First-principles data

| crystal | symmetry | system | theory | result |
|---|---|---|---|---|
| Li2HgGeS2Se2 | Fmm2 | -1% biaxial strain in the (001) plane | hybrid DFT (HSE06) | computed min. direct gap 2.208 eV; E(ε) − E(0) 0.932 meV atom⁻¹; average in-plane stress (tensile positive) -0.660 GPa |
| MnPdP | Pmmn | spins up-up-down-down | hybrid DFT (HSE06) | computed energy gap 0.00 eV |